Calculations on Cl diffusion along the coincidence interface of Ir(111) with bcc Ta(110) (domain matching at 6:5 surface unit cells, 19.5° twist, Ta carrying strains of 0.8% and -1.3%) with RPBE (remark: the same calculation in r2SCAN missed its lab check; an idealized interface) yield an energy of the substitutional Cl above the most stable state of Cl there of 0.32 eV.
With r²SCAN, we obtain for Cl diffusion along the Σ5 (001) twist grain boundary in fcc Rh (remark: this method missed its lab check) an energy of the substitutional Cl above the most stable state of Cl there of 0.00 eV and an energy of the pair of substitutional Cl and a vacancy on Rh sites above the most stable state of Cl there of 0.19 eV.